Calculated properties

Task: estimate the PBE0 result for Y2CH2 (space group I-4m2, #119).
Answer: calculated band gap 1.72 eV